Calculated properties

La2Sc8AlInN12 [C2/m] by rev-vdW-DF2 (remark: doubtful: it includes the strain energy of another functional's geometry) → mixing energy relative to LaSc4InN6 and LaSc4AlN6 in the C2/m structure 2.706 meV/atom